Relaxed structures from a DFT study of Re on Al's site in Al8SbAs7 (F-43m)

They can include metastable forms and reference structures, such as a clean host or a free molecule. Learned potentials proposed many of the starting structures, and made any amorphous part.

A periodic cell (Al31As28ReSb4, charge +2, net moment 2 μB), relaxed in DD-RSH-CAM:
64
Lattice="0 11.485 0 -11.485 0 0 0 0 11.485" pbc="T T T"
Sb -11.425 0.061 0.026
As -8.665 2.821 0.018
As -2.891 2.866 0.004
As -8.62 8.595 0.004
Al -4.32 1.426 1.431
Al -1.476 4.346 1.373
Al -10.061 7.167 1.431
Al -7.14 10.01 1.373
Al -7.234 4.252 1.531
Al -4.254 7.232 1.476
Al -1.502 9.984 1.53
Re -9.971 1.515 1.571
As -2.882 0.007 2.865
As -5.723 2.876 2.865
As -0.013 2.873 2.862
As -2.877 5.737 2.873
As -8.61 5.763 2.865
As -11.479 8.604 2.865
As -5.749 8.609 2.873
As -8.613 11.473 2.862
Al -1.505 7.238 4.248
Al -4.248 9.981 4.248
Al -1.477 1.386 4.348
Al -7.22 1.55 4.26
Al -9.936 4.266 4.26
Al -4.315 4.315 4.316
Al -7.172 7.171 4.316
Al -10.101 10.009 4.348
As -2.878 2.874 5.737
As -5.744 5.742 5.742
Sb -0.013 5.734 5.728
As -8.612 8.608 5.737
As -2.876 8.61 5.748
Sb -5.752 11.473 5.728
As -0.006 11.48 5.748
As -8.615 2.871 5.762
Al -10.06 1.426 7.165
Al -4.259 1.495 7.238
Al -7.172 4.314 7.176
Al -1.506 4.253 7.232
Al -9.991 7.227 7.238
Al -4.316 7.17 7.171
Al -7.233 9.98 7.232
Al -1.44 10.046 7.17
As -8.614 0.009 8.593
As -11.477 2.872 8.593
As -5.76 2.872 8.617
As -8.614 5.726 8.617
As -2.874 5.753 8.61
As -5.734 8.612 8.61
As -0.012 8.624 8.621
As -2.862 11.474 8.621
Al -7.152 1.381 10.024
Al -1.514 1.55 9.965
Al -10.105 4.334 10.024
Al -4.256 4.252 9.978
Al -7.234 7.23 9.978
Al -1.441 7.177 10.048
Al -9.936 9.972 9.965
Al -4.309 10.045 10.048
Sb -5.76 5.726 11.473
As -0.005 5.754 11.478
As -2.857 8.63 11.476
As -5.732 11.482 11.478

A periodic cell (Al31As28ReSb4, charge +1, net moment 1 μB), relaxed in DD-RSH-CAM:
64
Lattice="0 11.485 0 -11.485 0 0 0 0 11.485" pbc="T T T"
Sb -11.43 0.057 0.014
As -2.886 2.872 0
As -8.616 8.601 0
Al -4.319 1.429 1.426
Al -1.454 4.326 1.389
Al -10.058 7.169 1.426
Al -7.161 10.033 1.389
Re -9.971 1.516 1.532
Al -7.246 4.242 1.517
Al -4.252 7.235 1.476
Al -1.493 9.995 1.51
As -8.628 0.008 2.855
As -2.881 0.007 2.86
As -11.478 2.86 2.855
As -5.731 2.872 2.864
As -2.872 5.735 2.866
As -8.615 5.756 2.864
As -11.481 8.607 2.86
As -5.752 8.615 2.866
Al -1.5 7.237 4.243
Al -4.251 9.988 4.243
Al -1.461 1.41 4.321
Al -7.23 1.524 4.254
Al -9.963 4.258 4.254
Al -4.315 4.311 4.307
Al -7.176 7.173 4.307
Al -10.077 10.026 4.321
As -2.876 2.875 5.731
As -5.743 5.744 5.734
Sb -0.006 5.744 5.735
As -8.612 8.611 5.731
As -2.875 8.612 5.74
Sb -5.744 11.481 5.735
As -0.005 11.482 5.733
As -8.613 2.874 5.755
Al -10.06 1.427 7.161
Al -4.253 1.498 7.235
Al -7.172 4.315 7.17
Al -1.504 4.254 7.228
Al -9.989 7.234 7.236
Al -4.315 7.172 7.166
Al -7.234 9.984 7.228
Al -1.436 10.051 7.162
As -8.615 0.005 8.591
As -11.483 2.873 8.591
As -5.755 2.875 8.611
As -8.613 5.732 8.611
As -2.876 5.752 8.608
As -5.735 8.612 8.608
As -0.01 8.623 8.612
As -2.864 11.478 8.612
Al -7.164 1.399 10.026
Al -1.504 1.528 9.977
Al -10.089 4.323 10.026
Al -4.256 4.253 9.982
Al -7.235 7.231 9.982
Al -1.437 7.177 10.044
Al -9.96 9.983 9.977
Al -4.31 10.05 10.044
As -5.737 -0.001 11.473
As -8.657 2.83 11.478
Sb -5.76 5.728 11.478
As -0.003 5.75 11.473
As -2.858 8.629 11.471

A periodic cell (Al31As28ReSb4, charge -1, net moment 1 μB), relaxed in DD-RSH-CAM:
64
Lattice="0 11.485 0 -11.485 0 0 0 0 11.485" pbc="T T T"
Sb -11.424 0.062 0.073
Al -4.327 1.418 1.425
Al -1.42 4.26 1.447
Al -10.068 7.159 1.425
Al -7.226 10.066 1.447
Re -9.909 1.577 1.452
Al -7.241 4.245 1.473
Al -4.246 7.24 1.483
Al -1.482 10.004 1.478
As -8.719 0.018 2.851
As -11.468 2.768 2.851
As -5.757 2.857 2.863
As -8.629 5.729 2.863
As -2.88 5.721 2.858
As -5.765 8.606 2.858
As -0.009 8.601 2.865
As -2.885 11.477 2.865
Al -7.281 1.471 4.227
Al -10.015 4.205 4.227
Al -1.506 7.219 4.239
Al -4.267 9.98 4.239
Al -1.449 1.423 4.309
Al -4.329 4.294 4.3
Al -7.192 7.157 4.3
Al -10.063 10.037 4.309
Sb -5.752 -0.001 5.733
As -8.623 2.863 5.747
As -2.887 2.869 5.731
As -5.755 5.731 5.733
Sb -0.002 5.734 5.733
As -8.617 8.599 5.731
As -2.884 8.602 5.74
As -0.018 11.468 5.738
Al -10.069 1.417 7.163
Al -4.249 1.492 7.229
Al -1.505 4.239 7.227
Al -7.187 4.299 7.169
Al -9.994 7.237 7.229
Al -4.324 7.162 7.169
Al -7.247 9.982 7.227
Al -1.444 10.042 7.173
As -5.746 2.865 8.595
As -0.009 2.861 8.6
As -8.622 5.741 8.595
As -2.88 5.741 8.609
As -5.745 8.606 8.609
As -0.016 8.607 8.616
As -8.625 11.477 8.6
As -2.879 11.47 8.616
Al -7.179 1.424 10.023
Al -1.483 1.472 10.008
Al -4.259 4.236 9.987
Al -10.062 4.307 10.023
Al -7.25 7.227 9.987
Al -10.014 10.003 10.008
Al -1.439 7.159 10.058
Al -4.328 10.047 10.058
As -8.575 2.911 11.395
As -2.883 2.86 11.483
Sb -5.737 5.749 11.477
As -0.011 5.719 11.481
As -8.626 8.603 11.483
As -2.866 8.62 11.469
As -5.767 11.475 11.481

A periodic cell (Al31As28ReSb4, charge +4), relaxed in DD-RSH-CAM:
64
Lattice="0 11.485 0 -11.485 0 0 0 0 11.485" pbc="T T T"
As -8.691 2.795 0.026
As -2.876 2.845 0.031
As -0.008 5.761 0
As -8.641 8.61 0.031
As -5.725 11.478 0
Sb -11.35 0.136 0.115
Al -4.326 1.415 1.441
Al -1.476 4.364 1.375
Al -10.072 7.16 1.441
Al -7.122 10.01 1.375
Al -4.229 7.257 1.504
Re -9.925 1.56 1.584
Al -7.205 4.281 1.601
Al -1.532 9.954 1.556
As -0.012 2.834 2.834
As -8.652 11.474 2.834
As -2.888 0.007 2.868
As -5.706 2.87 2.878
As -2.88 5.728 2.876
As -8.616 5.78 2.879
As -11.479 8.598 2.868
As -5.758 8.607 2.876
Al -7.226 1.563 4.257
Al -9.923 4.26 4.257
Al -4.311 4.321 4.33
Al -7.164 7.175 4.33
Al -1.514 7.24 4.258
Al -4.246 9.972 4.258
Al -1.487 1.369 4.366
Al -10.117 9.999 4.366
As -2.874 2.876 5.742
As -5.741 5.745 5.742
Sb -0.019 5.701 5.712
As -8.61 8.612 5.742
Sb -5.786 11.467 5.712
As -8.62 2.867 5.761
As -2.882 8.604 5.752
As -0.01 11.477 5.757
Al -10.061 1.425 7.151
Al -4.258 1.484 7.213
Al -1.505 4.247 7.242
Al -7.168 4.318 7.155
Al -10.002 7.228 7.213
Al -4.318 7.168 7.165
Al -7.239 9.981 7.242
Al -1.447 10.04 7.161
As -8.63 0.027 8.604
As -11.459 2.856 8.604
As -5.761 2.876 8.612
As -8.61 5.725 8.612
As -2.863 5.763 8.601
As -5.723 8.623 8.601
As -0.024 8.613 8.608
As -2.873 11.462 8.608
Al -1.548 1.554 9.912
Al -4.218 4.245 9.938
Al -7.241 7.269 9.938
Al -9.932 9.939 9.912
Al -7.108 1.358 10.004
Al -10.128 4.378 10.004
Al -1.435 7.171 10.043
Al -4.315 10.051 10.043
Sb -5.776 5.71 11.467
As -2.858 8.628 11.451

A periodic cell (Al31As28ReSb4, charge +4), relaxed in DD-RSH-CAM:
64
Lattice="0 11.485 0 -11.485 0 0 0 0 11.485" pbc="T T T"
Sb -11.421 0.066 0.038
As -8.666 2.82 0.016
As -2.895 2.864 0.019
As -8.622 8.591 0.019
Al -4.331 1.422 1.431
Al -1.456 4.338 1.37
Al -10.064 7.155 1.431
Al -7.148 10.03 1.37
Al -4.195 7.291 1.504
Al -1.501 9.986 1.539
Re -9.963 1.523 1.574
Al -7.256 4.23 1.562
As -2.885 0.015 2.865
As -5.719 2.872 2.868
As -0.022 2.862 2.862
As -2.879 5.708 2.876
As -8.614 5.767 2.868
As -11.472 8.601 2.865
As -5.778 8.607 2.876
As -8.625 11.464 2.862
Al -7.236 1.553 4.241
Al -9.933 4.251 4.241
Al -1.506 7.274 4.243
Al -4.212 9.98 4.243
Al -4.333 4.308 4.327
Al -7.178 7.153 4.327
Al -1.472 1.381 4.353
Al -10.105 10.014 4.353
As -2.877 2.88 5.731
As -5.744 5.742 5.743
Sb -0.005 5.705 5.729
As -8.606 8.609 5.731
Sb -5.781 11.481 5.729
As -8.624 2.862 5.758
As -2.877 8.609 5.766
As -0.007 11.479 5.754
Al -7.175 4.311 7.141
Al -10.062 1.424 7.164
Al -4.216 1.493 7.235
Al -1.508 4.243 7.243
Al -4.323 7.163 7.165
Al -9.993 7.27 7.235
Al -7.243 9.978 7.243
Al -1.433 10.053 7.174
As -8.616 0.013 8.594
As -11.473 2.87 8.594
As -5.789 2.872 8.62
As -8.614 5.697 8.62
As -2.866 5.771 8.601
As -5.715 8.62 8.601
As -0.014 8.624 8.63
As -2.862 11.472 8.63
Al -4.192 4.232 9.929
Al -7.254 7.294 9.929
Al -7.158 1.365 10.036
Al -1.511 1.552 9.954
Al -10.121 4.328 10.036
Al -9.934 9.975 9.954
Al -1.429 7.172 10.053
Al -4.314 10.058 10.053
Sb -5.788 5.698 11.475
As -0.005 5.753 11.481
As -2.849 8.637 11.459
As -5.733 11.481 11.481

A periodic cell (Al31As28ReSb4, charge -2), relaxed in DD-RSH-CAM with forces of up to 0.20 eV/Å left:
64
Lattice="0 11.485 0 -11.485 0 0 0 0 11.485" pbc="T T T"
As -2.863 2.873 0.02
Sb -5.737 5.748 0.039
As -0.014 5.742 0.025
As -8.612 8.622 0.02
As -5.743 11.472 0.025
Sb -11.369 0.116 0.178
Re -9.745 1.741 1.307
Al -4.303 1.428 1.448
Al -10.058 7.182 1.448
Al -1.383 4.248 1.491
Al -4.228 7.258 1.5
Al -1.464 10.021 1.486
Al -7.237 10.103 1.492
Al -7.236 4.25 1.562
As -8.762 0.107 2.782
As -11.378 2.724 2.782
As -2.866 0.002 2.891
As -5.731 2.854 2.908
As -2.866 5.73 2.872
As -8.631 5.755 2.908
As -11.483 8.619 2.891
As -5.755 8.619 2.872
Al -7.301 1.458 4.217
Al -10.027 4.184 4.217
Al -1.393 1.465 4.284
Al -4.312 4.308 4.325
Al -7.177 7.173 4.325
Al -1.495 7.229 4.258
Al -4.257 9.991 4.258
Al -10.02 10.092 4.284
As -2.854 2.885 5.733
As -8.601 8.631 5.733
As -0.002 11.483 5.742
Sb -5.748 0.015 5.756
As -8.61 2.875 5.759
Sb -11.47 5.738 5.756
As -5.748 5.737 5.762
As -2.871 8.614 5.766
Al -10.057 1.428 7.176
Al -4.22 1.514 7.236
Al -7.184 4.301 7.201
Al -4.314 7.171 7.194
Al -9.971 7.266 7.236
Al -1.424 10.061 7.191
Al -1.499 4.244 7.257
Al -7.241 9.986 7.257
As -2.867 -0.001 8.63
As -5.735 2.855 8.612
As -0.011 2.856 8.623
As -2.879 5.745 8.639
As -8.63 5.751 8.612
As -5.741 8.607 8.639
As -0.002 8.618 8.63
As -8.63 11.474 8.623
Al -7.161 1.386 10.044
Al -4.261 4.232 10.015
Al -10.099 4.324 10.044
Al -7.253 7.224 10.016
Al -1.455 1.449 10.058
Al -1.43 7.171 10.073
Al -10.036 10.03 10.058
Al -4.315 10.055 10.073
As -8.431 3.054 11.286
As -2.853 8.633 11.477

A periodic cell (Al31As28ReSb4, net moment 2 μB), relaxed in DD-RSH-CAM:
64
Lattice="0 11.485 0 -11.485 0 0 0 0 11.485" pbc="T T T"
As -2.879 2.868 0.009
Sb -5.746 5.74 0.002
As -8.618 8.607 0.009
Sb -11.397 0.089 0.08
Al -4.322 1.425 1.432
Al -1.422 4.286 1.426
Al -10.061 7.164 1.433
Al -7.2 10.064 1.426
Re -9.873 1.615 1.502
Al -7.251 4.235 1.485
Al -4.245 7.242 1.485
Al -1.47 10.016 1.501
As -0.012 2.786 2.881
As -5.757 2.858 2.866
As -8.628 5.729 2.866
As -2.874 5.722 2.865
As -5.764 8.612 2.865
As -0.005 8.6 2.871
As -8.7 11.475 2.88
As -2.887 11.481 2.871
Al -7.266 1.487 4.247
Al -9.999 4.22 4.247
Al -1.506 7.224 4.248
Al -4.263 9.98 4.248
Al -1.468 1.408 4.336
Al -4.328 4.298 4.303
Al -7.188 7.158 4.303
Al -10.078 10.018 4.335
As -2.886 2.875 5.737
As -5.746 5.74 5.735
Sb -0.003 5.74 5.742
As -8.611 8.601 5.737
As -2.878 8.608 5.748
Sb -5.746 11.483 5.742
As -0.015 11.471 5.75
As -8.617 2.869 5.76
Al -10.064 1.422 7.169
Al -4.241 1.494 7.236
Al -1.507 4.249 7.232
Al -7.175 4.312 7.171
Al -9.992 7.246 7.236
Al -4.318 7.168 7.174
Al -7.237 9.979 7.232
Al -1.441 10.045 7.183
As -5.731 2.878 8.594
As -0.005 2.87 8.597
As -8.609 5.755 8.594
As -2.875 5.751 8.617
As -5.735 8.611 8.617
As -0.007 8.623 8.631
As -8.616 11.482 8.597
As -2.863 11.479 8.631
Al -7.148 1.415 9.998
Al -1.476 1.5 10.014
Al -4.251 4.248 9.994
Al -10.071 4.337 9.999
Al -7.238 7.235 9.994
Al -9.986 10.01 10.014
Al -1.435 7.172 10.062
Al -4.314 10.051 10.062
As -8.579 2.906 11.35
As -5.754 0.001 11.48
As 0 5.732 11.48
As -2.852 8.634 11.483

A periodic cell (Al31As28ReSb4), relaxed in DD-RSH-CAM with forces of up to 0.27 eV/Å left:
64
Lattice="0 11.485 0 -11.485 0 0 0 0 11.485" pbc="T T T"
Sb -11.454 0.032 0.04
As -8.629 2.857 0.004
As -2.88 2.869 0.004
As -8.618 8.606 0.004
Al -4.32 1.425 1.429
Al -1.435 4.301 1.423
Al -10.061 7.166 1.429
Al -7.185 10.051 1.423
Re -9.98 1.507 1.494
Al -7.242 4.244 1.498
Al -4.251 7.235 1.484
Al -1.499 9.987 1.492
As -8.653 0.019 2.858
As -2.877 0.003 2.864
As -11.467 2.833 2.858
As -5.731 2.875 2.869
As -2.87 5.737 2.867
As -8.611 5.755 2.869
As -11.483 8.609 2.864
As -5.749 8.617 2.867
Al -7.242 1.508 4.244
Al -9.978 4.244 4.244
Al -1.496 7.236 4.247
Al -4.25 9.99 4.247
Al -1.454 1.423 4.32
Al -4.313 4.311 4.309
Al -7.175 7.173 4.309
Al -10.063 10.033 4.32
Sb -5.742 0.003 5.736
As -2.878 2.877 5.741
Sb -11.483 5.744 5.736
As -5.747 5.74 5.741
As -8.609 8.608 5.742
As -2.875 8.611 5.747
As -0.005 11.481 5.738
As -8.615 2.871 5.753
Al -10.061 1.425 7.168
Al -4.255 1.497 7.242
Al -7.177 4.309 7.176
Al -1.493 4.252 7.232
Al -9.989 7.231 7.242
Al -4.316 7.17 7.172
Al -7.234 9.993 7.232
Al -1.434 10.053 7.169
As -8.617 0.003 8.602
As -11.483 2.869 8.602
As -5.755 2.873 8.618
As -8.613 5.731 8.618
As -2.874 5.747 8.61
As -5.739 8.613 8.61
As -0.007 8.619 8.614
As -2.868 11.479 8.614
Al -7.18 1.417 10.047
Al -1.492 1.503 9.995
Al -4.254 4.249 9.991
Al -10.069 4.306 10.047
Al -7.237 7.232 9.99
Al -1.433 7.172 10.05
Al -9.983 9.994 9.995
Al -4.314 10.053 10.05
Sb -5.749 5.737 11.483
As -0.007 5.742 11.48
As -2.871 8.616 11.469
As -5.744 11.479 11.48

A periodic cell (Al31As28ReSb4, charge -1, net moment 3 μB), relaxed in DD-RSH-CAM with forces of up to 0.11 eV/Å left:
64
Lattice="0 11.485 0 -11.485 0 0 0 0 11.485" pbc="T T T"
Sb -11.315 0.171 0.136
Sb -5.906 5.58 0.157
Al -4.319 1.419 1.423
Al -1.415 4.271 1.425
Al -10.067 7.167 1.423
Al -4.299 7.187 1.447
Al -1.446 10.04 1.439
Al -7.215 10.072 1.425
Re -9.713 1.773 1.535
Al -7.547 3.939 1.603
As -2.87 5.729 2.847
As -5.758 8.617 2.847
As -0.015 8.612 2.847
As -2.875 11.471 2.847
As -8.651 0.025 2.894
As -11.461 2.835 2.894
As -5.752 2.822 2.877
As -8.664 5.734 2.877
Al -1.504 7.231 4.235
Al -4.256 9.982 4.235
Al -1.447 1.42 4.29
Al -7.246 1.467 4.275
Al -10.019 4.24 4.275
Al -4.331 4.298 4.271
Al -7.188 7.155 4.271
Al -10.066 10.039 4.29
As -2.886 2.871 5.696
As -5.748 5.738 5.715
As -8.615 8.6 5.696
As -2.883 8.603 5.741
As -0.014 11.472 5.726
As -8.613 2.873 5.761
Sb -0.026 5.76 5.776
Sb -5.726 11.46 5.776
Al -10.064 1.422 7.155
Al -4.206 1.492 7.231
Al -1.555 4.248 7.227
Al -7.176 4.31 7.166
Al -4.325 7.161 7.172
Al -9.994 7.28 7.231
Al -7.238 9.931 7.227
Al -1.44 10.046 7.171
As -5.705 2.881 8.57
As -0.046 2.858 8.563
As -2.918 5.737 8.64
As -8.605 5.782 8.571
As -5.75 8.568 8.64
As -0.014 8.638 8.636
As -8.628 11.44 8.563
As -2.848 11.472 8.636
Al -7.128 1.373 9.913
Al -10.113 4.359 9.913
Al -1.449 1.466 10.038
Al -1.452 7.171 10.048
Al -10.02 10.037 10.038
Al -4.315 10.034 10.048
Al -4.314 4.268 10.056
Al -7.218 7.172 10.056
As -8.604 2.883 11.134
As -2.876 2.862 11.483
As -0.005 5.729 11.46
As -8.625 8.61 11.483
As -2.875 8.611 11.479
As -5.757 11.482 11.46

A periodic cell (Al31As28ReSb4, charge -1, net moment 5 μB), relaxed in DD-RSH-CAM:
64
Lattice="0 11.485 0 -11.485 0 0 0 0 11.485" pbc="T T T"
Sb -5.765 5.721 0.02
Sb -11.356 0.13 0.126
Al -4.325 1.414 1.415
Al -1.488 4.321 1.418
Al -10.072 7.161 1.415
Al -7.165 9.998 1.418
Al -7.302 4.184 1.464
Al -4.249 7.237 1.47
Al -1.453 10.033 1.456
Re -9.788 1.698 1.719
As -5.761 2.846 2.845
As -8.641 5.726 2.845
As -0.15 2.907 2.904
As -2.904 5.744 2.867
As -5.742 8.582 2.867
As -0.018 8.597 2.856
As -8.579 11.336 2.904
As -2.889 11.468 2.856
Al -7.286 1.466 4.199
Al -10.02 4.201 4.199
Al -1.503 7.218 4.248
Al -4.268 9.983 4.248
Al -1.482 1.421 4.314
Al -4.341 4.286 4.29
Al -7.2 7.145 4.29
Al -10.065 10.004 4.314
Sb -5.748 0.013 5.737
As -8.638 2.848 5.723
As -2.907 2.864 5.737
Sb -11.473 5.738 5.737
As -5.762 5.724 5.724
As -8.622 8.579 5.737
As -2.878 8.608 5.742
As -0.017 11.47 5.717
Al -7.2 4.286 7.146
Al -10.071 1.415 7.157
Al -4.244 1.485 7.249
Al -1.513 4.247 7.213
Al -10.001 7.242 7.249
Al -4.325 7.161 7.157
Al -7.24 9.973 7.213
Al -1.438 10.048 7.174
As -5.752 2.867 8.585
As -0.018 2.861 8.587
As -8.619 5.734 8.585
As -2.886 5.746 8.603
As -5.74 8.6 8.603
As -0.007 8.637 8.632
As -8.625 11.468 8.587
As -2.849 11.479 8.632
Al -7.172 1.417 10.003
Al -1.447 1.471 10.038
Al -4.277 4.249 9.98
Al -10.069 4.314 10.003
Al -7.237 7.209 9.98
Al -1.442 7.174 10.043
Al -10.015 10.039 10.038
Al -4.312 10.044 10.043
As -8.6 2.886 11.335
As -2.895 2.861 11.464
As -0.018 5.727 11.465
As -8.625 8.591 11.464
As -2.859 8.627 11.47
As -5.759 11.469 11.465

A periodic cell (Al31As28ReSb4, charge +1, net moment 3 μB), relaxed in DD-RSH-CAM:
64
Lattice="0 11.485 0 -11.485 0 0 0 0 11.485" pbc="T T T"
As -2.884 2.866 0.007
As -8.62 8.602 0.007
As -2.849 8.637 0.001
Sb -11.414 0.072 0.06
Al -4.322 1.423 1.432
Al -1.438 4.302 1.408
Al -10.063 7.164 1.432
Al -7.184 10.048 1.408
Re -9.887 1.599 1.531
Al -7.238 4.248 1.476
Al -4.245 7.241 1.481
Al -1.482 10.005 1.524
As -2.888 0 2.875
As -0.043 2.789 2.903
As -5.75 2.869 2.854
As -8.617 5.736 2.854
As -2.876 5.723 2.867
As -5.763 8.61 2.867
As -0.002 8.598 2.875
As -8.697 11.443 2.903
Al -7.256 1.518 4.24
Al -9.968 4.23 4.24
Al -1.511 7.226 4.248
Al -4.26 9.975 4.248
Al -4.328 4.302 4.305
Al -7.184 7.158 4.305
Al -1.488 1.384 4.369
Al -10.102 9.998 4.369
As -2.892 2.876 5.742
As -5.744 5.742 5.735
Sb -0.007 5.73 5.726
As -8.61 8.594 5.742
Sb -5.756 11.479 5.726
As -8.618 2.868 5.758
As -2.878 8.608 5.751
As -0.018 11.468 5.768
Al -10.062 1.424 7.169
Al -4.251 1.492 7.235
Al -7.171 4.315 7.168
Al -1.508 4.251 7.229
Al -9.994 7.235 7.235
Al -4.318 7.169 7.174
Al -7.235 9.978 7.229
Al -1.446 10.04 7.192
As -8.606 0.009 8.593
As -11.477 2.88 8.593
As -5.733 2.881 8.594
As -8.605 5.753 8.594
As -2.868 5.756 8.613
As -5.73 8.618 8.613
As -0.007 8.623 8.637
As -2.863 11.479 8.637
Al -7.137 1.415 9.998
Al -1.484 1.537 9.989
Al -10.071 4.349 9.998
Al -4.247 4.253 9.982
Al -7.233 7.239 9.983
Al -9.949 10.002 9.989
Al -1.437 7.173 10.065
Al -4.314 10.05 10.065
As -8.592 2.894 11.365
As -5.751 0.003 11.481
As -11.483 5.735 11.481
Sb -5.74 5.746 11.472

A periodic cell (Al31As28ReSb4, charge -1, net moment 5 μB), relaxed in HSE06:
64
Lattice="0 11.485 0 -11.485 0 0 0 0 11.485" pbc="T T T"
Sb -5.765 5.721 0.02
Sb -11.356 0.13 0.126
Al -4.325 1.414 1.415
Al -1.488 4.321 1.418
Al -10.072 7.161 1.415
Al -7.165 9.998 1.418
Al -7.302 4.185 1.463
Al -4.25 7.237 1.469
Al -1.453 10.033 1.456
Re -9.789 1.697 1.718
As -5.761 2.846 2.846
As -8.641 5.725 2.846
As -0.15 2.907 2.904
As -2.905 5.744 2.867
As -5.742 8.582 2.867
As -0.018 8.597 2.856
As -8.579 11.336 2.904
As -2.889 11.468 2.856
Al -7.285 1.465 4.199
Al -10.021 4.201 4.2
Al -1.502 7.218 4.248
Al -4.269 9.984 4.248
Al -1.482 1.421 4.314
Al -4.341 4.286 4.289
Al -7.2 7.145 4.289
Al -10.065 10.004 4.314
Sb -5.748 0.013 5.738
As -8.638 2.848 5.722
As -2.907 2.864 5.737
Sb -11.473 5.737 5.738
As -5.762 5.724 5.724
As -8.622 8.579 5.737
As -2.878 8.608 5.741
As -0.017 11.469 5.717
Al -7.2 4.286 7.146
Al -10.071 1.415 7.157
Al -4.245 1.484 7.248
Al -1.512 4.247 7.212
Al -10.002 7.241 7.248
Al -4.325 7.161 7.158
Al -7.239 9.974 7.212
Al -1.438 10.048 7.174
As -5.751 2.867 8.585
As -0.019 2.861 8.587
As -8.619 5.735 8.585
As -2.886 5.745 8.603
As -5.741 8.6 8.603
As -0.006 8.637 8.632
As -8.625 11.467 8.587
As -2.85 11.48 8.632
Al -7.172 1.418 10.002
Al -1.446 1.47 10.038
Al -4.278 4.25 9.981
Al -10.069 4.314 10.002
Al -7.237 7.208 9.981
Al -1.442 7.174 10.042
Al -10.016 10.04 10.038
Al -4.312 10.044 10.042
As -8.6 2.886 11.335
As -2.895 2.861 11.463
As -0.018 5.727 11.465
As -8.625 8.591 11.463
As -2.859 8.627 11.47
As -5.759 11.468 11.465
